Calculated properties

| formula | system | functional | remark | result |
|---|---|---|---|---|
| a-HfO2 slab with 6.7 surface OH per nm² | reaction O-H* + HfCp(NMe2)3 → O-Hf(C5H5)(NMe2)2* + HNMe2 (HfCp(NMe2)3 = (cyclopentadienyl)tris(dimethylamido)hafnium) at a full inhibitor layer of butanethiol (bound by BuSH + OH* → C4H9S* + H2O; 3.3 per nm²), less one molecule per cell,, 1.19 nm² cell | optB88-vdW//r2SCAN+rVV10 | not checked against measurements; one patch of a glass that a learned potential made; the separated products may be too high | ΔEr for non-interacting reactants going to non-interacting products -1.54 eV |
| adsorbate-free Mo(110) | etch step Cl2(g) → 2 Cl (each on 3 Mo) (Cl2 breaking its Cl-Cl bond), 1.12 nm² cell | RPBE//r2SCAN+rVV10 | not checked against measurements | ΔE from the separated reactants to the product -5.11 eV |
| a-SiOCN containing 11 at.% H (Si40O40N18C10H14 cell) | reaction Si-C + HF → Si-F + H-C of one molecule with one Si-C bond, lowest found in a search over such bonds | PBE0-D3(BJ) on r2SCAN+rVV10 geometries | the same calculation in r2SCAN+rVV10 missed its lab check on reaction energies; the glass is a bond-switching model | reaction energy relative to the gas-phase molecule and the pristine glass (negative = exothermic) -3.56 eV |
| reaction AlH(N(CH3)3)* → Al(N(CH3)3)* + H* on Al-terminated γ-TiAl(110) | - | optB88-vdW//rev-vdW-DF2 | this method puts whole depositions too far uphill | ΔE_rxn (species adsorbed separately) -0.31 eV |
| reaction Ni(iPr-amd)* → Ni* + iPr-amd* on Si-terminated NiSi2(111) | iPr-amd: N,N'-diisopropylacetamidinate | r2SCAN+rVV10//rev-vdW-DF2 | this method puts whole depositions too far uphill | ΔE_rxn (species adsorbed separately) 0.55 eV |
| amorphous MgSiO3 | reaction Si-O + HF → Si-F + H-O of one molecule with one Si-O bond, mean over 3 typical bonds | rev-vdW-DF2 on r2SCAN+rVV10 geometries | the same calculation in r2SCAN+rVV10 missed its lab check on reaction energies; a learned potential made the glass; the search is unsure in glasses with a metal; many such bonds gave no path; at some sites the attacked bond doesn't fully break; at some sites the search may have missed a lower form | reaction energy relative to the gas-phase molecule and the pristine glass (negative = exothermic) -0.26 eV |
| Al(CH3)(ad) + H(ad) → Al(ad) + CH4(ad) on Al/Rh-terminated RhAl(110) | - | r2SCAN+rVV10//rev-vdW-DF2 | this method puts whole depositions too far uphill | ΔE_rxn (species adsorbed separately) 0.91 eV |
| the reaction cyclo[CH2CH2CH2CH2CH2CH2]* → cyclo[CH2CH2CH2CH2CH2CH]* + H* on Al-terminated Al3Ti(110) | - | optB88-vdW//rev-vdW-DF2 | not checked against measurements | ΔE_rxn (species adsorbed separately) 0.56 eV |
| a-SiO2 slab with 4.1 surface OH per nm² | reaction O-H* + Ru(acac)3 → O-Ru(acac)2* + Hacac (Ru(acac)3 = tris(acetylacetonato)ruthenium) at a full inhibitor layer of acetic acid (bound by AcOH + OH* → C2H3O2* + H2O; 3.4 per nm²), 1.45 nm² cell | optB88-vdW//r2SCAN+rVV10 | not checked against measurements; one patch of a glass that a learned potential made; the slab has a lower form | reaction energy to the adsorbed products, relative to the separated reactants 0.18 eV; ΔEr for non-interacting reactants going to non-interacting products 0.69 eV |
| CH3(ads) → CH2(ads) + H(ads) on Ru(0001) (CH3 precoverage 6.9 nm⁻²) | 1.02 nm² cell | rev-vdW-DF2 | not checked against measurements | ΔE_rxn (species adsorbed separately) 0.26 eV |
| Rh(CH2CHCH2)(CO)2* → Rh(CO)2* + CH2CHCH2* step on Si-terminated RhSi(011), MnP prototype, with b < a < c | - | RPBE//rev-vdW-DF2 | this method puts whole depositions too far uphill | ΔE_rxn (species adsorbed separately) -0.83 eV |
| reaction of adsorbed N,N'-dimethylacetamidinate with adsorbed H2O to give adsorbed N,N'-dimethylacetamidine and adsorbed OH on Rh(111) | HMe-amd: N,N'-dimethylacetamidine, Me-amd: N,N'-dimethylacetamidinate | rev-vdW-DF2 | not checked against measurements | ΔE_rxn (species adsorbed separately) 0.01 eV |
| β-Si3N4(0001) slab capped with 6.0 OH/nm² and 6.0 NH/nm² | etch step (*N)2SiF2 + HF(g) + NH3(g) → (*N)SiF3 + *NH + NH3(g) (HF breaking the Si-N back bond, with NH3 as the proton's relay; once the site has reacted with 1 HF; the site also has a dative bond to *NH2), 1.50 nm² cell | r2SCAN+rVV10 | not checked against measurements; other bonds change too; the surface is metastable, as it has a lower form | net energy change from separated reactants to separated products at the best site located -1.81 eV |
| reaction HCl* → Cl* + H* on Si-terminated ZrSi2(021) (axes c < a < b) | - | optB88-vdW//rev-vdW-DF2 | not checked against measurements | ΔE_rxn (species adsorbed separately) -1.99 eV |
| reaction IrCp(CO)2* → Ir(CO)2* + (Cp)* on Ir(211) | - | RPBE//rev-vdW-DF2 | this method puts whole depositions too far uphill; a pose with a barely broken bond is lower | ΔE_rxn (species adsorbed separately) -1.05 eV |
| amorphous MoO3 slab with a surface OH density of 4.1 per nm², modeling the native oxide on molybdenum | reaction O-H* + HfI4 → O-HfI3* + HI, 1.46 nm² cell | rev-vdW-DF2//r2SCAN+rVV10 | not checked against measurements; a structure isn't fully relaxed; one patch of a glass that a learned potential made | ΔEr for non-interacting reactants going to non-interacting products -0.66 eV; desorption energy of the gaseous by-product 0.43 eV |
| otherwise H-terminated Si(001)-(2×1) | reaction Cl* + H* → HCl(g) (recombinative desorption; both atoms leave one Si atom) with both atoms from the first of two neighbouring top atoms that aren't dimerised (SiH-Cl and SiH-H), 2.36 nm² cell | rev-vdW-DF2//r2SCAN+rVV10 | not checked against measurements | reaction energy including product desorption 2.24 eV; reaction energy with products still adsorbed 1.97 eV; desorption energy of the gaseous product 0.27 eV |
| bare tungsten(110) | reaction Hf(NMe2)4 → C8H23HfN4* + H* (by C-H scission; Hf(NMe2)4 = tetrakis(dimethylamido)hafnium) at a full inhibitor layer of acetylacetone (enol) (bound by Hacac → C5H7O2* + ½ H2; 2.7 per nm²), 1.48 nm² cell | rev-vdW-DF2//r2SCAN+rVV10 | not checked against measurements; a product has no bond to the surface, and might desorb | reaction energy to the adsorbed products, relative to the separated reactants 0.27 eV |
| fragmentation of adsorbed CCCCC into CCC and C2 adspecies on Si-terminated t-MoSi2(112) | - | r2SCAN+rVV10//rev-vdW-DF2 | not checked against measurements; the surface itself rearranges | ΔE_rxn (species adsorbed separately) 0.67 eV |
| the reaction Ti(NH)Cl4* → Ti(NH)Cl3* + Cl* on N/Ti-terminated TiN(100) | - | rev-vdW-DF2 | this method puts whole depositions too far uphill | ΔE_rxn (species adsorbed separately) -0.73 eV |
| hydrogenated amorphous silicon carbonitride (SiCN:H) with 39% H (modelled as Si36N22C28H54) | reaction Si-H + H2 → Si-H + H2 of one molecule with one Si-H bond, lowest found in a search over such bonds | PBE0-D3(BJ) on r2SCAN+rVV10 geometries | the same calculation in r2SCAN+rVV10 missed its lab check on reaction energies; the glass is a bond-switching model; an exchange, so it measures only a rearrangement of the glass | overall reaction energy from the separated molecule and glass to the reacted glass and gaseous by-product (negative if exothermic) -0.38 eV |
| hydroxylated (-111) surface of monoclinic ZrO2, with 4.5 bridging OH groups per nm² | reaction [C4H9S]* + Hf(NMe2)4 → NMe2* + [C4H9S]Hf(NMe2)3 (Hf(NMe2)4 = tetrakis(dimethylamido)hafnium) at a full inhibitor layer of butanethiol (bound by BuSH + OH* → C4H9S* + H2O; 3.0 per nm²), less one molecule per cell,, 1.33 nm² cell | r2SCAN+rVV10 | not checked against measurements | ΔEr for non-interacting reactants going to non-interacting products 0.71 eV |
| a-SiC:H (42 at.% H, Si40C44H60) | reaction Si-Si + H2O → Si-OH + H-Si of one molecule with one Si-Si bond, at one 2.39 Å bond picked for a low transition state, with the attacked Si bonded to 2 C and 2 Si, and the leaving Si to 1 H, 2 C and 1 Si at angles of 98°, 116° and 116° to the bond | PBE0-D3(BJ) on r2SCAN+rVV10 geometries | the same calculation in r2SCAN+rVV10 missed its lab check on reaction energies; the glass is a bond-switching model | reaction energy relative to the gas-phase molecule and the pristine glass (negative = exothermic) -0.62 eV |
| SiCl2I2_ads → SiClI2_ads + Cl_ads on silicon-terminated tetragonal WSi2(112) | - | RPBE//rev-vdW-DF2 | not checked against measurements; an adsorbate has partly split | ΔE_rxn (species adsorbed separately) -0.80 eV |